First-principles data

With ωB97M-V//ωB97X-D3(BJ), we obtain for the gas-phase dissociation MoOCl(NEtMe)⁺ → MoOCl + NEtMe⁺ (rearranged) (remark: not checked against measurements) a ΔE<sub>diss</sub>(0 K) of 1.09 eV.
Calculations on a single Ru adatom on W(110) with Ag in a quarter of its top layer with r²SCAN+rVV10 (remark: not checked against measurements; the added element's arrangement is assumed) yield a lowest-barrier direction's hop activation energy of 2.115 eV and an exchange diffusion barrier with a surface atom of 1.557 eV.
Calculations on atomic nitrogen on Rh(110) (1.6 N atoms/nm², most stable site) with rev-vdW-DF2 (remark: this method missed its lab check on pure metals) yield an adsorption energy of N relative to gas-phase NH<sub>3</sub> − 3/2 H<sub>2</sub> (negative = exothermic) of 0.58 eV.
With r²SCAN-D4//ωB97X-D3(BJ), we obtain for the gas-phase dissociative ionization e⁻ + Li(MeCp) → Li + MeCp⁺ + 2 e⁻ (remark: not checked against measurements; a ground state's spin is unsure) a reaction threshold energy from thermochemistry at 0 K of 11.13 eV.
With RPBE, we obtain for S-doped Σ7 (321)[-111] symmetric tilt grain boundary in bcc Mo (one solute atom per 0.93 nm²) (remark: only its sign in r2SCAN was checked against measurements) a Rice-Wang ΔW<sub>sep</sub> per solute, most favorable free-surface site on either side of the fracture (< 0 embrittling) of -2.05 eV.
With ωB97M-V//ωB97X-D3(BJ), we obtain for the gas-phase dissociation TiMe3⁺ → TiMe2 + CH3⁺ (remark: not checked against measurements) a ΔE<sub>diss</sub>(0 K) of 5.47 eV.
Calculations on the aq. reaction producing SiF<sub>2</sub>(NH<sub>2</sub>)(OSiH<sub>3</sub>) + SiH<sub>3</sub>(OH) from SiF<sub>2</sub>(OSiH<sub>3</sub>)<sub>2</sub> + NH<sub>3</sub> (undissociated molecules at 1 mol/L in pure water, no explicit solvent) with ωB97M-V/SMD//B3LYP-D4 (remark: checked against only a few measurements) yield a reaction free energy at 25 °C of 40.4 kJ/mol and an electronic reaction energy of 44.6 kJ/mol.
With DFT (PBEsol), we obtain for Al (space group No. 225) (under a constant hydrostatic tension of 2 GPa, in tension along [100], other stresses relaxed, stress and strain counted from the hydrostatic state) a tensile stress (true) at 1% extension of 0.65 GPa, a tensile stress (true) at 2.5% extension of 1.62 GPa, a tensile stress (true) at 5% extension of 3.11 GPa, a tensile stress (true) at 7.5% extension of 4.45 GPa, a tensile stress (true) at 10% extension of 5.69 GPa and a tensile stress (true) at 12.5% extension of 6.79 GPa.
Calculations on an O atom (bonded to 4 In; 3.94 Å from the defect) at interstitial H (charge -1; as a hydroxyl; nearest metals Zn at 2.4 Å, In at 2.6 Å, In at 2.7 Å, In at 2.7 Å and In at 2.8 Å) in amorphous In-Ga-Zn oxide (In:Ga:Zn = 5:1:3) with LAK on r²SCAN geometries (remark: such values missed their lab check; a learned potential made the glass; it may ionize in a larger cell; metals trap two of the electrons, and in HSE06 such forms are almost never as stable as charge +1) yield a C_Q (e²qQ/h) of ¹⁷O of 0.52 MHz.
Calculations on EtOH adsorbed on bare monoclinic WO3(001) (coverage 0.92 per nm², intact) with HSE06-D3//r²SCAN+rVV10 yield an adsorption energy (negative if bound) of -1.21 eV.
With DFT (r2SCAN), we obtain for O interstitial defect in amorphous InGaZnO<sub>4</sub>, cooling rate = 3 K/ps (at a site where it rests at charge 0 as a peroxide ion, with O bonded to Ga at 1.98 Å, In at 2.39 Å, In at 2.48 Å, and O bonded to Zn at 2.09 Å, Zn at 2.12 Å, Ga at 2.13 Å) (remark: a learned potential made the glass; not checked against measurements, and a related check on crystals missed; a single hole may be bound too weakly; one site in one model; includes a lasting rearrangement of the glass) a U_eff of -0.56 eV.
Calculations on Mg-Sn co-doped wurtzite GaN with 25% Mg and 25% Sn on the cation sites (stress-free, one quasi-random Ga24Mg12Sn12N48 cell, single domain) with DFT (LDA) (remark: not checked against measurements; the gap is narrow, which makes responses unsure) yield a piezoelectric modulus e<sub>33</sub> of 1.26 C/m2, a piezoelectric modulus e<sub>31</sub> of -0.57 C/m2, a piezoelectric modulus e<sub>15</sub> of -0.39 C/m2 and a substrate-clamped piezoelectric coefficient (e<sub>31</sub>,f) of -0.98 C/m2.
Calculations on a free-standing fluorite (Fm-3m) CeO<sub>2</sub>(111) slab with 5 cation layers (with 7 H2O taken up on each face per 51 Å² cell) with r²SCAN+rVV10 (remark: not checked against measurements) yield an effective coordination number (ECN) in cation layer 1 from the surface, top and bottom averaged of 7.3, an effective coordination number (ECN) in cation layer 2 from the surface, top and bottom averaged of 8.0 and an effective coordination number (ECN) in cation layer 3 from the surface, top and bottom averaged of 8.0.
With scalar-relativistic r²SCAN, we obtain for the isolated neutral Ca–Ca diatomic system (lowest electronic state found, the interaction energy over the bare nuclei's repulsion) (remark: not checked against measurements) a screening function at an interatomic distance of 1.8 Å of 0.00194, a screening function at an interatomic distance of 2 Å of 0.00120, a screening function at an interatomic distance of 2.2 Å of 0.000799, a screening function at an interatomic distance of 2.4 Å of 0.000559, a screening function at an interatomic distance of 2.6 Å of 0.000410 and a screening function at an interatomic distance of 2.8 Å of 0.000270.
Calculations on the H–Si complex (H<sub>i</sub>–Si<sub>C</sub>) in 4H-SiC (4H polytype, charge +1, on the C site with 4 Si at 1.89 Å, atom: Si with 4 C at 1.88 to 1.91 Å, 2.6 Å from the defect) with r²SCAN ΔSCF (remark: such values missed their lab check; the frozen core may make Si's shifts 10 to 20% too large) yield a Si 2p XPS chemical shift vs. the equivalent site in the defect-free crystal of 0.53 eV, a ΔE<sub>B</sub>(Si 2p) relative to the perfect-crystal Si site average of 0.52 eV, an initial-state term of ΔE<sub>B</sub>(Si 2p) (defective minus perfect crystal, same site) of 0.57 eV and a screening contribution to the Si 2p binding-energy shift with respect to the corresponding site in the pristine crystal of -0.04 eV.
With ωB97M-V/SMD//B3LYP-D4, we obtain for the aqueous In(OH)F(H<sub>2</sub>O)-NHIn(OH)<sub>2</sub>(H<sub>2</sub>O) + OH⁻ reaction (In–N cleavage, InN cluster model) (3 further explicit waters, etchant at 1 mol/L, hydrolysis) (remark: this method missed its lab check; the change with temperature is unreliable; the metal has fewer neighbors than in many solids, so may react far more easily than its film; the metal may hold too few waters; ωB97M-V's barriers on metals are below measured ones; forms with a further bridge, which can be much lower, were left out) a Gibbs free energy of activation ΔG‡ at 80 °C for the greatest climb from the reactants or any previously reached minimum of 60.8 kJ/mol and a log₁₀(k<sub>TST</sub>/s⁻¹) per bond (80 °C, [etchant] = 1 M) of 3.9.